First-principles data

With CCSD(T)//ωB97X-D3(BJ), we obtain for dissociative electron attachment to gas-phase RuH2(CO)2 yielding RuH(CO)2⁻ + H (remark: not checked against measurements) a thermochemical reaction threshold ΔE(0 K) of 1.04 eV. With PBE0-D3(BJ)//ωB97X-D3(BJ), we obtain for the gas-phase dissociative electron attachment e⁻ + SiH3CH2SiH2Me → SiH3CH2SiH2 + CH3⁻ (parent molecule: 1,3-disilabutane) (remark: not checked against measurements) a thermochemical reaction threshold ΔE(0 K) of 3.73 eV.